Computed values

According to Boltzmann transport at a constant relaxation time (r2SCAN's bands fitted to HSE06's, with spin-orbit coupling), NbMg3ON3 (Pm-3m, No. 221) (temperature: 600, bands: hse06, doping: 21) has a p-type Seebeck coefficient S (CRTA, p = 10²¹ cm⁻³, T = 600 K) of 87 μV K⁻¹, a conductivity effective mass m*c at 600 K for a hole concentration of 10²¹ cm⁻³ of 0.65 mₑ, a Fermi surface complexity factor at a hole concentration of 10²¹ cm⁻³ and 600 K of 3.6, a maximum p-type power factor at 600 K (τ = 10 fs) of 23.1 μW/(cm K²), a doping-optimized p-type power factor along the most favorable axis at 600 K for a 10 fs scattering time of 23.1 μW/(cm K²) and a ratio of the maximum p-type power factor along the best axis to the worst-axis power factor at the same carrier concentration and 600 K of 1.0.

At the Boltzmann transport at a constant relaxation time (r2SCAN's bands fitted to HSE06's, with spin-orbit coupling) level, lead magnesium tungstate (Pb2MgWO6) (R-3, No. 148) (temperature: 600, bands: hse06, doping: 21) shows a p-type Seebeck coefficient S (CRTA, p = 10²¹ cm⁻³, T = 600 K) of 87 μV K⁻¹, a conductivity effective mass m*c at 600 K for a hole concentration of 10²¹ cm⁻³ of 0.86 mₑ, a Fermi surface complexity factor at a hole concentration of 10²¹ cm⁻³ and 600 K of 2.4, a maximum p-type power factor at 600 K (τ = 10 fs) of 27.3 μW/(cm K²), a doping-optimized p-type power factor along the most favorable axis at 600 K for a 10 fs scattering time of 32.0 μW/(cm K²) and a ratio of the maximum p-type power factor along the best axis to the worst-axis power factor at the same carrier concentration and 600 K of 1.3.

At the Boltzmann transport at a constant relaxation time (r2SCAN's bands fitted to HSE06's, with spin-orbit coupling) level, cubic double perovskite BYNO (temperature: 600, bands: hse06, doping: 21) shows a p-type Seebeck coefficient S (CRTA, p = 10²¹ cm⁻³, T = 600 K) of 221 μV K⁻¹, a conductivity effective mass m*c at 600 K for a hole concentration of 10²¹ cm⁻³ of 2.21 mₑ, a Fermi surface complexity factor at a hole concentration of 10²¹ cm⁻³ and 600 K of 4.2, a maximum p-type power factor at 600 K (τ = 10 fs) of 62.3 μW/(cm K²), a doping-optimized p-type power factor along the most favorable axis at 600 K for a 10 fs scattering time of 62.3 μW/(cm K²) and a ratio of the maximum p-type power factor along the best axis to the worst-axis power factor at the same carrier concentration and 600 K of 1.0.

At the Boltzmann transport at a constant relaxation time (r2SCAN's bands fitted to HSE06's, with spin-orbit coupling) level, barium aluminum niobate (Ba2AlNbO6) (P-3m1, No. 164) (temperature: 600, bands: hse06, doping: 21) shows a p-type Seebeck coefficient S (CRTA, p = 10²¹ cm⁻³, T = 600 K) of 183 μV K⁻¹, a conductivity effective mass m*c at 600 K for a hole concentration of 10²¹ cm⁻³ of 4.59 mₑ, a Fermi surface complexity factor at a hole concentration of 10²¹ cm⁻³ and 600 K of 0.9, a maximum p-type power factor at 600 K (τ = 10 fs) of 20.7 μW/(cm K²), a doping-optimized p-type power factor along the most favorable axis at 600 K for a 10 fs scattering time of 27.1 μW/(cm K²) and a ratio of the maximum p-type power factor along the best axis to the worst-axis power factor at the same carrier concentration and 600 K of 3.3.